Computed values

- wurtzite AlN [P63mc], N on Al's site, charge -2, spin 1, about Cs symmetry, nucleus: Al with 4 N at 1.88 to 1.90 Å, 5.41 Å from the atom with the most spin, mean of 2 alike: r2SCAN on HSE06 geometries (remark: the sign means little, as η is near 1) e²qQ/h of ²⁷Al -2.47 MHz
- alpha-Al2O3, Hf_Al center, charge 0, spin 1/2, about C3 symmetry, nucleus: Al with 6 O at 1.86 to 2.00 Å, 2.78 Å from the atom with the most spin: r2SCAN on HSE06 geometries e²qQ/h of ²⁷Al 2.08 MHz, Voronoi spin population of the atom 0.008 electrons